First-principles data

* chalcopyrite LiInTe2 [I-42d]: G₀W₀@r2SCAN (with r2SCAN's spin-orbit coupling added) theoretical excess of the least direct gap over the band gap by G0W0 with spin-orbit coupling 0.00 eV